With r2SCAN+rVV10, we obtain for a surface O atom (bonded to H and 2 Al, and to Al of the adsorbate; 0.1 Å above the adsorbate-free surface's top heavy atom) beside the adsorbed product of the step O-H* + O-AlMe2* → (O)2AlMe* + CH4 (earlier: AlMe3 monomer binds at O-H and loses Me as CH4) on (0001)-oriented α-Al2O3 with its surface hydroxylated to 15.3 bridging OH per nm² (coverage 0.73 per nm²) (remark: the product may have lower forms) an interatomic distance between bonded O and H atoms of 0.97 Å, a shortest O–Al bond of 1.90 Å, a longest O–Al bond length of 2.13 Å and an O(surface)-Al(adsorbate) bond distance of 1.88 Å.
Calculations on a surface O atom (bonded to H and Si, and to Zr of the adsorbate; 0.1 Å above the adsorbate-free surface's top heavy atom) beside the adsorbed product of the step O-Zr(NMe2)3* + O → O-Zr(NMe2)2(NMeCH2)* + OH (earlier: Zr(NMe2)4 binds at O-H and loses NMe2 as HNMe2) on (101) face of alpha-cristobalite SiO2 carrying 4.9 hydroxyls per square nanometre as single silanols (coverage 0.61 per nm²) with r2SCAN+rVV10 (remark: the product may have lower forms) yield an interatomic distance between bonded O and H atoms of 0.97 Å, an interatomic distance between bonded O and Si atoms of 1.65 Å and an O(surface)-Zr(adsorbate) bond distance of 2.55 Å.